Simulation summary

- Au2IBr in P2/c: r²SCAN+rVV10 E_f 0.0 eV per atom
- InPd4Ti5 in Pmmm: r2SCAN meta-GGA bulk resistivity times mean free path along the axis where the product is largest 22.2 ×10⁻¹⁶ Ω m²
- TiFrTe2 in C2/c: r²SCAN+rVV10 E_f -1.1 eV per atom
- Ca19Ba in P4/mmm: r2SCAN meta-GGA E_f 0.0 eV per atom
- La4AsTe2S in P2/m: r²SCAN+rVV10 mean Bader basin volume V_Bader of La 23.9 Å³, mean Bader basin volume V_Bader of As 34.6 Å³, mean Bader basin volume V_Bader of Te 41.9 Å³, mean Bader basin volume V_Bader of S 29.6 Å³
- ScSr3As3 in Cmce: r²SCAN+rVV10 mean Bader basin volume V_Bader of Sr 21.5 Å³, mean Bader basin volume V_Bader of Sc 12.1 Å³, mean Bader basin volume V_Bader of As 45.2 Å³
- Sr8As5S in I-4: r²SCAN+rVV10 first-neighbor distance r(Sr–S) 3.06 Å, first-neighbor distance r(Sr–As) 3.10 Å
- Co2TiGe in P63/mmc: r2SCAN meta-GGA mean Bader basin volume V_Bader of Co 13.3 Å³, mean Bader basin volume V_Bader of Ti 9.8 Å³, mean Bader basin volume V_Bader of Ge 15.7 Å³
- Ga4Pt3MgBa2 in P-4m2: r2SCAN meta-GGA C_abs/V of a small sphere in water (400–700 nm) 25 μm²/μm³, C_abs/V of a small sphere in water (700–1350 nm) 6.1 μm²/μm³
- CaLa2RuC4 in C2/m: r2SCAN meta-GGA unscreened free-carrier plasma energy ħω_p 2.79 eV, smallest eigenvalue of the unscreened plasma frequency tensor 2.05 eV, first (lowest) plasmon energy 10.69 eV, −Re(ε)/Im(ε) at a wavelength of 633 nm 0.04, solar-weighted absorptance of an optically thick sample 53 %, VLT (10 nm film) 40 %
- GaY8P3Te4 in R-3m: r²SCAN+rVV10 average imaginary part of the interband relative permittivity (800–2500 nm) 9.6
- CsNpO5C in P6_3/mmc: r2SCAN meta-GGA effective mass of holes in the a–b plane 37 m₀